{"formula": "tantalum(V) oxide", "sg": "Cmmm", "xc": "MGGAC", "theoretical widest gap near the Fermi level [eV]": 2.821, "theoretical gap between filled and empty levels [eV]": 2.821, "experimental value": "Ta2O5 (phase not stated): band gap 3.9 eV"}